DFT results

PBEsol ΔSCF on r²SCAN+rVV10 geometries predicts that an F atom (bonded to B, and to Ta of the surface; one of 2 alike) of intact adsorbed BF3 on uncovered, distorted (100) face of TaN in its cubic phase (coverage 0.65 per nm²) (remark: its lab check passed, but had no case like this; the thin slab distorts; the surface is metastable, as it has a lower form; the slab is probably too thin, so it may be 0.4 eV off) has a F 1s binding energy (referenced to the Fermi level, calibrated to one measured line) of 686.94 eV. HSE06 ΔSCF on r²SCAN+rVV10 geometries predicts that an F atom (in F2Si; bonded to Si; one of 2 alike) of reacted SiF2 (turned into ClF2Si (with Cl from the slab, on Si)) on Cl-terminated Si(100)-(2×1) (one Cl per dimer atom) (coverage 0.85 per nm²) (remark: its lab check passed, but had no case like this; other products may be lower) has a F 1s BE (vs. E_vac of the adsorbate-free surface, one-point calibration to experiment) of 691.69 eV. HSE06 ΔSCF on r²SCAN+rVV10 geometries gives a surface F atom (bonded to Si, and to Hf of the adsorbate; 0.1 Å below the adsorbate-free surface's top heavy atom) beside intact adsorbed HfF4 on β-Si3N4(0001) with 6.0 F and 6.0 NH per nm² (coverage 0.67 per nm²) (remark: its lab check passed, but had no case like this) a F 1s BE (vs. E_vac of the adsorbate-free surface, one-point calibration to experiment) of 692.80 eV. PBEsol ΔSCF on r²SCAN+rVV10 geometries predicts that an F atom (bonded to La of the surface; accepting 3 H bonds from O) of reacted XeF2 (split into Xe (with no bond to the surface) and 2 × F (on La)) on hydroxylated h-La₂O₃(0001) with 10.0 OH nm⁻² (coverage 0.83 per nm²) (remark: its lab check passed, but had no case like this; one of several forms of this termination; the surface is metastable, as it has a lower form; other products may be lower; a little less sure, as it converged slowly) has a F 1s BE (vs. E_vac of the adsorbate-free surface, one-point calibration to experiment) of 686.71 eV. HSE06 ΔSCF on r²SCAN+rVV10 geometries gives an F atom (in F5Mo; bonded to Mo; accepting an H bond from O; one of 4 alike) of reacted MoF6 (split into F5MoO (with O from the slab, on Hf) and F (on Hf)) on OH-terminated m-HfO₂(001) (7.6 bridging OH nm⁻²) (coverage 0.95 per nm²) (remark: its lab check passed, but had no case like this; other products may be lower) a F 1s BE (vs. E_vac of the adsorbate-free surface, one-point calibration to experiment) of 690.70 eV. PBEsol ΔSCF on r²SCAN geometries gives an added F atom (bonded to 1 Ti at 2.05 Å and 1 Zr at 2.21 Å with an angle of 154°; 2.1 Å into the monoclinic ZrO2(010) from the electrode's outer plane) at interstitial F (2.1 Å into the monoclinic ZrO2(010) from the electrode's outer plane) in a stack of m-ZrO₂(010) with TiN(001) top and bottom electrodes and 5.5 additional O atoms per nm² (remark: atoms' shifts narrowly missed their lab check; one small model of the interface; includes a wider rearrangement of the stack; the oxide's binding energies are probably too high) a F 1s BE (vs. E_F, calibrated to one measured line) of 684.18 eV. r²SCAN ΔSCF on r²SCAN+rVV10 geometries gives an F atom (in CF; bonded to C) of reacted CF2 (split into CF (on W) and F (on W)) on clean W(110) surface (coverage 0.88 per nm²) (remark: its lab check passed, but had no case like this; other products may be lower) a F 1s binding energy (referenced to the Fermi level, calibrated to one measured line) of 685.10 eV. HSE06 ΔSCF on r²SCAN+rVV10 geometries predicts that an F atom (bonded to Cl) of intact adsorbed ClF3 on bare (101) surface of anatase TiO₂ (coverage 0.86 per nm²) (remark: its lab check passed, but had no case like this; at best metastable, as a reacted form is lower; less sure, as electrons probably drifted into a level that the hole pulls down) has a F 1s BE (vs. E_vac of the adsorbate-free surface, one-point calibration to experiment) of 690.83 eV. HSE06 ΔSCF on r²SCAN+rVV10 geometries predicts that an F atom (bonded to Ta, and to Al of the surface; one of 3 alike) of intact adsorbed TaF5 on bare α-Al₂O₃ (0001) substrate (coverage 0.73 per nm²) (remark: its lab check passed, but had no case like this) has a F 1s BE (vs. E_vac of the adsorbate-free surface, one-point calibration to experiment) of 691.32 eV. r²SCAN ΔSCF on r²SCAN+rVV10 geometries gives an F atom (bonded to C; 3.6 Å above the adsorbate-free surface's top heavy atom; one of 3 alike) of intact adsorbed hexafluoroacetylacetone (enol) on bare, unpassivated (110) GaAs (coverage 0.74 per nm²) (remark: its lab check passed, but had no case like this) a F 1s BE (vs. E_vac of the adsorbate-free surface, one-point calibration to experiment) of 692.28 eV. LAK ΔSCF on r²SCAN geometries gives an added F atom (bonded to 2 Hf at 2.08 Å with an angle of 142°; 2.7 Å into the monoclinic HfO2(001) from the electrode's outer plane) at F on O's site (2.7 Å into the monoclinic HfO2(001) from the electrode's outer plane) in a stack of Ti₃AlC(001)/monoclinic HfO₂(001)/Ti₃AlC(001) (remark: atoms' shifts narrowly missed their lab check; one small model of the interface; atoms move off their sites; the stack's own moments are left out; the oxide's binding energies are probably too high) a F 1s BE (vs. E_F, calibrated to one measured line) of 686.10 eV. r²SCAN ΔSCF on r²SCAN+rVV10 geometries predicts that an F atom (bonded to C; one of 2 alike) of intact adsorbed CF2 on O-terminated TiN(111) (1 ML of O on the sites of the next N layer, with H on one third of the O atoms) (coverage 1.08 per nm²) (remark: its lab check passed, but had no case like this; an idealized termination; at best metastable, as a reacted form is lower) has a F 1s binding energy (referenced to the Fermi level, calibrated to one measured line) of 686.84 eV. HSE06 ΔSCF gives an added F atom (bonded to 1 Al at 1.74 Å; 2.1 Å into the amorphous Al2O3 from the interface) at an As dangling bond (backed by two Ga and one In) with added F (charge 0; 0.3 Å into the amorphous Al2O3 from the interface) in a stack of Al₂O₃/In₀.₅Ga₀.₅As(110) interface (remark: atoms' shifts narrowly missed their lab check; one small model of the interface; the alloy is an ordered stand-in; the passivant doesn't stay bonded at the defect; the defect has rebonded away from its first site) a F 1s line position on the binding-energy scale (In₀.₅Ga₀.₅As VBM at zero, calibrated to one measured line) of 684.76 eV. RPBE ΔSCF on r²SCAN+rVV10 geometries gives an F atom (in F5Mo; bonded to Mo, and to Cu of the surface; F-Mo 1.94 Å, F-surface Cu 2.14 Å; one of 2 alike) of the adsorbed product of the step MoF6 → MoF5* + F* on clean Cu(111) surface (coverage 1.14 per nm²) (remark: its lab check passed, but had no case like this; may be in another magnetic state; the product may have lower forms) a F 1s binding energy (referenced to the Fermi level, calibrated to one measured line) of 683.54 eV. r²SCAN ΔSCF on r²SCAN+rVV10 geometries predicts that an F atom (bonded to S; one of 5 alike) of intact adsorbed SF6 on hydroxylated monoclinic ZrO2(-111), with 4.5 bridging OH per nm² (coverage 0.75 per nm²) (remark: its lab check passed, but had no case like this; less sure, as electrons probably drifted into a level that the hole pulls down) has a F 1s BE (vs. E_vac of the adsorbate-free surface, one-point calibration to experiment) of 693.72 eV. r²SCAN ΔSCF on r²SCAN+rVV10 geometries predicts that an F atom (bonded to W; one of 5 alike) of intact adsorbed WF6 on AlN(101̄0) slab with each top Al terminated by a single OH and each top N by a single H (coverage 1.08 per nm²) (remark: its lab check passed, but had no case like this; the surface is metastable, as it has a lower form; partly dissociated, with a bond stretched by over 18%; at best metastable, as a reacted form is lower; a bond of the surface opens) has a F 1s BE (vs. E_vac of the adsorbate-free surface, one-point calibration to experiment) of 690.40 eV. PBEsol ΔSCF on r²SCAN+rVV10 geometries predicts that an F atom (bonded to 2 Ta of the surface) of reacted NF3 (split into N (on Ta) and 3 × F (on Ta)) on clean Ta(110) surface (coverage 0.81 per nm²) (remark: its lab check passed, but had no case like this; other products may be lower) has a F 1s binding energy (referenced to the Fermi level, calibrated to one measured line) of 684.82 eV. PBEsol ΔSCF on r²SCAN+rVV10 geometries predicts that an F atom (bonded to In of the surface) of the adsorbed product of the step WF6 → WF5* + F* on bare, unpassivated (110) InP (coverage 0.68 per nm²) (remark: its lab check passed, but had no case like this; the product may have lower forms) has a F 1s BE (vs. E_vac of the adsorbate-free surface, one-point calibration to experiment) of 687.47 eV. HSE06 ΔSCF on r²SCAN+rVV10 geometries gives an F atom (bonded to Mo, and to Ga of the surface; F-Mo 2.11 Å, F-surface Ga 2.04 Å; one of 2 alike) of intact adsorbed MoF6 on bare, unpassivated (101̄0) GaN (coverage 1.01 per nm²) (remark: its lab check passed, but had no case like this) a F 1s BE (vs. E_vac of the adsorbate-free surface, one-point calibration to experiment) of 689.55 eV. PBEsol ΔSCF on r²SCAN+rVV10 geometries gives an F atom (bonded to 3 Mg of the surface; accepting an H bond from O) of reacted CF2 (split into CHFO (with OH from the slab, with no bond to the surface) and F (on Mg)) on hydroxyl-terminated MgO(111) with 13.1 bridging OH groups per square nanometer (coverage 1.09 per nm²) (remark: its lab check passed, but had no case like this; other products may be lower) a F 1s BE (vs. E_vac of the adsorbate-free surface, one-point calibration to experiment) of 688.70 eV. RPBE ΔSCF on r²SCAN+rVV10 geometries gives an F atom (in F4Ta; bonded to Ta, and to Ti of the surface; one of 2 alike) of reacted TaF5 (split into F4Ta (on Si and Ti) and F (on Ti)) on clean C54-TiSi₂(001) (coverage 0.64 per nm²) (remark: its lab check passed, but had no case like this; the thin slab distorts; the surface is metastable, as it has a lower form; other products may be lower) a F 1s binding energy (referenced to the Fermi level, calibrated to one measured line) of 685.14 eV. PBEsol ΔSCF on HSE06 geometries gives an added F atom (bonded to 1 Si at 1.70 Å and 1 Al at 1.82 Å with an angle of 112°; 0.6 Å into the amorphous Al2O3 from the interface) at an O vacancy with added 2 F (charge 0; 0.2 Å into the amorphous Al2O3 from the interface) in a stack of a-Al₂O₃-coated a-SiO₂ (remark: atoms' shifts narrowly missed their lab check; one small model of the interface) a F 1s core-electron binding energy (CEBE) relative to E_v of amorphous Al₂O₃, after one-point calibration to experiment of 686.52 eV.